First-principles data

reaction SiN(C(CH3)(NCH3))(CH3)* → Me-amd* + Si* on Ni/Si-terminated NiSi(111), Me-amd: N,N'-dimethylacetamidinate by RPBE//rev-vdW-DF2 (remark: not checked against measurements) → ΔrE for separately adsorbed species -0.18 eV
the reaction CH3N* → CH2N* + H* on Mo/N-terminated β-Mo2N(001) by optB88-vdW//rev-vdW-DF2 (remark: not checked against measurements) → ΔrE for separately adsorbed species -0.10 eV
*NHN → *NH + *N over Mo(321) by optB88-vdW//rev-vdW-DF2 (remark: not checked against measurements) → ΔrE for separately adsorbed species -2.19 eV
reaction Ta(CH₃)₃Cl* + AlH₃Cl* → TaH(CH₃)₃Cl* + AlH₂Cl* on the Al-terminated Al₃Ta(110) surface by optB88-vdW//rev-vdW-DF2 (remark: this method puts whole depositions too far uphill) → ΔrE for separately adsorbed species -0.12 eV
splitting of chemisorbed AlH(CH₃)₂ into adsorbed Al(CH₃)₂ and a hydrogen adatom on Al-terminated RuAl(100) by rev-vdW-DF2 (remark: this method puts whole depositions too far uphill) → ΔrE for separately adsorbed species 0.85 eV
hydroxylated monoclinic HfO2(-111), with 2.3 terminal OH and 2.3 bridging OH per nm², reaction O-H* + Ir(acac)3 → O-Ir(acac)2* + Hacac (first ligand exchange), 1.31 nm² cell by ωB97M-V//r2SCAN+rVV10 (remark: not checked against measurements; a structure isn't fully relaxed) → energy change on going from the separated reactants to the separated products 0.90 eV, reaction energy for the lowest-energy site found, between separated reactants and separated products -1.27 eV, reaction energy to the adsorbed product state, referenced to the separated reactants, before desorption -1.21 eV
the reaction Si(CH3)(N(C(CH3)(NCH3))(CH3))* → SiN(C(CH3)(NCH3))(CH3)* + CH3* on Ru(0001) by r2SCAN+rVV10//rev-vdW-DF2 (remark: not checked against measurements) → ΔrE for separately adsorbed species 0.25 eV
CCCCC* → CCC* + C2* on Al-terminated θ-CuAl₂(001) by rev-vdW-DF2 (remark: not checked against measurements; the surface itself rearranges) → ΔrE for separately adsorbed species 0.47 eV
SiCl₂OCH₃* → CH₃O* + SiCl₂* on Si-terminated NbSi₂(101̄2) by rev-vdW-DF2 (remark: not checked against measurements) → ΔrE for separately adsorbed species 0.14 eV
elementary step CHC* → CH* + C* on CoAl(110) with mixed Al/Co termination by r2SCAN+rVV10//rev-vdW-DF2 (remark: not checked against measurements; the slab's lower magnetic state isn't used) → ΔrE for separately adsorbed species 0.03 eV
the reaction C2H2* → CHC* + H* on Rh(211) by optB88-vdW//rev-vdW-DF2 (remark: not checked against measurements) → ΔrE for separately adsorbed species -0.37 eV
Si(100)-(2×1):H with one H per dimer atom, reaction Si-H* + SiMe3(NMe2) → Si-NMe2* + SiHMe3 (SiMe3(NMe2) = (dimethylamino)trimethylsilane), lateral cell area: 1.18 nm² by ωB97M-V//r2SCAN+rVV10 (remark: not checked against measurements) → E(adsorbed products) − E(separated reactants) -0.37 eV, ΔEr for non-interacting reactants going to non-interacting products -0.06 eV, gaseous product desorption energy 0.32 eV
the reaction SiHCl3* → SiCl3* + H* on Si-terminated tetragonal MoSi2(112) precovered with 12.1 O per nm², 1.24 nm² cell by optB88-vdW//rev-vdW-DF2 (remark: not checked against measurements; the surface itself rearranges; the layer rearranges into a lower form than its reference; the layer has a lower arrangement that the search missed; may include a further rebuilding of the surface) → ΔrE for separately adsorbed species -0.28 eV
wurtzite CoO(0001) with 5.7 bridging OH per nm² (a model of cobalt's native oxide), reaction MoO2Cl2 → MoO2Cl* + Cl*, 1.40 nm² cell by r2SCAN+rVV10 (remark: not checked against measurements; other bonds change too) → E(adsorbed products) − E(separated reactants) -3.10 eV
N(CH₃)₃ transfer from adsorbed AlH₃(N(CH₃)₃) to the W(110) surface (leaving adsorbed AlH₃) by optB88-vdW//rev-vdW-DF2 (remark: this method puts whole depositions too far uphill) → ΔrE for separately adsorbed species 0.48 eV
Cu native-oxide surrogate, Cu₂O(100) with 5.6 bridging OH per square nanometer, reaction C3H9OSi* + H* → C3H10OSi at a full inhibitor layer of (dimethylamino)trimethylsilane (bound by SiMe3(NMe2) + H* → SiC3H9* + C2H7N; 2.8 per nm²), lateral cell area: 1.43 nm² by HSE06-D3(BJ)//r2SCAN+rVV10 (remark: r2SCAN+rVV10 missed its lab check on layers' densities and losses) → ΔE_rxn to the adsorbed products 2.25 eV, energy change of reaction, with the gaseous product released from the surface 3.81 eV, gaseous product desorption energy 1.56 eV